First-principles data

crystal & space group & theory & result \\
\hline
LiYCu$_2$P$_2$ & #164 & r2SCAN & absorptive part of the interband relative permittivity at 3 eV 13; absorptive part of the interband relative permittivity at 5 eV 9.1 \\
Cu$_3$Al & #139 & r2SCAN & absorptive part of the interband relative permittivity at 3 eV 13; absorptive part of the interband relative permittivity at 5 eV 7.1 \\
ScRu3Ga4 & Pmma & r2SCAN & absorptive part of the interband relative permittivity at 3 eV 11; absorptive part of the interband relative permittivity at 5 eV 11 \\
V$_5$RhIr$_4$ & #123 & r2SCAN & absorptive part of the interband relative permittivity at 3 eV 28; absorptive part of the interband relative permittivity at 5 eV 11 \\
NiRhCuIn & F-43m & r2SCAN & absorptive part of the interband relative permittivity at 0.5 eV 23; absorptive part of the interband relative permittivity at 0.75 eV 34; absorptive part of the interband relative permittivity at 1 eV 33; absorptive part of the interband relative permittivity at 1.25 eV 32; absorptive part of the interband relative permittivity at 1.5 eV 25; absorptive part of the interband relative permittivity at 2 eV 18 \\
La$_2$RhPdP$_2$ & #187 & r2SCAN & absorptive part of the interband relative permittivity at 3 eV 13; absorptive part of the interband relative permittivity at 5 eV 8.2 \\
Pd$_3$Ga$_2$ & #166 & r2SCAN & absorptive part of the interband relative permittivity at 3 eV 9.0; absorptive part of the interband relative permittivity at 5 eV 7.5 \\
MnIrZn$_2$ & #225 & r2SCAN & absorptive part of the interband relative permittivity at 3 eV 14; absorptive part of the interband relative permittivity at 5 eV 6.4 \\
ScBe$_{13}$ & #226 & r2SCAN & absorptive part of the interband relative permittivity at 0.5 eV 47; absorptive part of the interband relative permittivity at 0.75 eV 17; absorptive part of the interband relative permittivity at 1 eV 16; absorptive part of the interband relative permittivity at 1.25 eV 12; absorptive part of the interband relative permittivity at 1.5 eV 14; absorptive part of the interband relative permittivity at 2 eV 18 \\
CaMgGa & #62 & r2SCAN & absorptive part of the interband relative permittivity at 3 eV 9.4; absorptive part of the interband relative permittivity at 5 eV 4.6 \\
CrMnFeAl & #160 & r2SCAN & absorptive part of the interband relative permittivity at 3 eV 18; absorptive part of the interband relative permittivity at 5 eV 7.6 \\
Pd4Cu3Si & I4/mmm & r2SCAN & absorptive part of the interband relative permittivity at 3 eV 9.4; absorptive part of the interband relative permittivity at 5 eV 5.2 \\
Pd5GaAl2 & Pbam & r2SCAN & absorptive part of the interband relative permittivity at 0.5 eV 55; absorptive part of the interband relative permittivity at 0.75 eV 66; absorptive part of the interband relative permittivity at 1 eV 56; absorptive part of the interband relative permittivity at 1.25 eV 34; absorptive part of the interband relative permittivity at 1.5 eV 25; absorptive part of the interband relative permittivity at 2 eV 17 \\
LaNiRhSbP & #129 & r2SCAN & absorptive part of the interband relative permittivity at 3 eV 11; absorptive part of the interband relative permittivity at 5 eV 9.4 \\
PdPt2Al2 & P4/mbm & r2SCAN & absorptive part of the interband relative permittivity at 0.5 eV 71; absorptive part of the interband relative permittivity at 0.75 eV 41; absorptive part of the interband relative permittivity at 1 eV 24; absorptive part of the interband relative permittivity at 1.25 eV 20; absorptive part of the interband relative permittivity at 1.5 eV 18; absorptive part of the interband relative permittivity at 2 eV 17 \\
ScCu$_2$Zn$_2$Ga$_2$ & #12 & r2SCAN & absorptive part of the interband relative permittivity at 0.5 eV 71; absorptive part of the interband relative permittivity at 0.75 eV 43; absorptive part of the interband relative permittivity at 1 eV 34; absorptive part of the interband relative permittivity at 1.25 eV 31; absorptive part of the interband relative permittivity at 1.5 eV 27; absorptive part of the interband relative permittivity at 2 eV 20 \\
SrCa$_2$Zn$_3$ & #123 & r2SCAN & absorptive part of the interband relative permittivity at 3 eV 5.0; absorptive part of the interband relative permittivity at 5 eV 4.2 \\
Ti5Ru6Al & Immm & r2SCAN & absorptive part of the interband relative permittivity at 0.5 eV 29; absorptive part of the interband relative permittivity at 0.75 eV 16; absorptive part of the interband relative permittivity at 1 eV 6.8; absorptive part of the interband relative permittivity at 1.25 eV 8.4; absorptive part of the interband relative permittivity at 1.5 eV 24; absorptive part of the interband relative permittivity at 2 eV 32 \\
1T-Nb$_2$CS$_2$ & - & r2SCAN+rVV10 & absorptive part of the interband relative permittivity at 3 eV 13; absorptive part of the interband relative permittivity at 5 eV 12 \\
Ti$_4$Al$_2$ON & #164 & r2SCAN & absorptive part of the interband relative permittivity at 0.5 eV 46; absorptive part of the interband relative permittivity at 0.75 eV 29; absorptive part of the interband relative permittivity at 1 eV 26; absorptive part of the interband relative permittivity at 1.25 eV 23; absorptive part of the interband relative permittivity at 1.5 eV 27; absorptive part of the interband relative permittivity at 2 eV 19 \\
Ca2Pd & I4/mcm & r2SCAN & absorptive part of the interband relative permittivity at 0.5 eV 71; absorptive part of the interband relative permittivity at 0.75 eV 45; absorptive part of the interband relative permittivity at 1 eV 40; absorptive part of the interband relative permittivity at 1.25 eV 22; absorptive part of the interband relative permittivity at 1.5 eV 12; absorptive part of the interband relative permittivity at 2 eV 4.8 \\
V3Co & Pm-3n & r2SCAN & absorptive part of the interband relative permittivity at 3 eV 18; absorptive part of the interband relative permittivity at 5 eV 11 \\
CaAu$_2$Sn$_3$ & #12 & r2SCAN & absorptive part of the interband relative permittivity at 3 eV 14; absorptive part of the interband relative permittivity at 5 eV 4.8 \\
Hf$_2$AlSi & #38 & r2SCAN & absorptive part of the interband relative permittivity at 0.5 eV 27; absorptive part of the interband relative permittivity at 0.75 eV 18; absorptive part of the interband relative permittivity at 1 eV 17; absorptive part of the interband relative permittivity at 1.25 eV 16; absorptive part of the interband relative permittivity at 1.5 eV 20; absorptive part of the interband relative permittivity at 2 eV 16 \\
La$_4$Ni$_3$Si & #25 & r2SCAN & absorptive part of the interband relative permittivity at 3 eV 14; absorptive part of the interband relative permittivity at 5 eV 6.9 \\
Sc$_8$Rh$_2$Al & #44 & r2SCAN & absorptive part of the interband relative permittivity at 0.5 eV 49; absorptive part of the interband relative permittivity at 0.75 eV 41; absorptive part of the interband relative permittivity at 1 eV 34; absorptive part of the interband relative permittivity at 1.25 eV 30; absorptive part of the interband relative permittivity at 1.5 eV 26; absorptive part of the interband relative permittivity at 2 eV 17 \\
Ba$_3$LaSe$_4$ & #65 & r2SCAN+rVV10 & absorptive part of the interband relative permittivity at 0.5 eV 0.34; absorptive part of the interband relative permittivity at 0.75 eV 1.2; absorptive part of the interband relative permittivity at 1 eV 0.46; absorptive part of the interband relative permittivity at 1.25 eV 1.0; absorptive part of the interband relative permittivity at 1.5 eV 1.0; absorptive part of the interband relative permittivity at 2 eV 0.29 \\
YPd$_4$Zn$_2$Al & #166 & r2SCAN & absorptive part of the interband relative permittivity at 0.5 eV 49; absorptive part of the interband relative permittivity at 0.75 eV 38; absorptive part of the interband relative permittivity at 1 eV 27; absorptive part of the interband relative permittivity at 1.25 eV 23; absorptive part of the interband relative permittivity at 1.5 eV 17; absorptive part of the interband relative permittivity at 2 eV 10 \\
Mg6IrBi2 & P-62m, No. 189 & r2SCAN & absorptive part of the interband relative permittivity at 0.5 eV 35; absorptive part of the interband relative permittivity at 0.75 eV 24; absorptive part of the interband relative permittivity at 1 eV 12; absorptive part of the interband relative permittivity at 1.25 eV 11; absorptive part of the interband relative permittivity at 1.5 eV 13; absorptive part of the interband relative permittivity at 2 eV 19 \\
BaC$_8$ & #191 & r2SCAN & absorptive part of the interband relative permittivity at 0.5 eV 55; absorptive part of the interband relative permittivity at 0.75 eV 12; absorptive part of the interband relative permittivity at 1 eV 7.1; absorptive part of the interband relative permittivity at 1.25 eV 4.0; absorptive part of the interband relative permittivity at 1.5 eV 5.4; absorptive part of the interband relative permittivity at 2 eV 2.5 \\
MgCuAuIn & F-43m & r2SCAN & absorptive part of the interband relative permittivity at 0.5 eV 41; absorptive part of the interband relative permittivity at 0.75 eV 22; absorptive part of the interband relative permittivity at 1 eV 11; absorptive part of the interband relative permittivity at 1.25 eV 9.5; absorptive part of the interband relative permittivity at 1.5 eV 20; absorptive part of the interband relative permittivity at 2 eV 31 \\
VRhIrZn & F-43m & r2SCAN & absorptive part of the interband relative permittivity at 0.5 eV 59; absorptive part of the interband relative permittivity at 0.75 eV 28; absorptive part of the interband relative permittivity at 1 eV 25; absorptive part of the interband relative permittivity at 1.25 eV 30; absorptive part of the interband relative permittivity at 1.5 eV 29; absorptive part of the interband relative permittivity at 2 eV 32 \\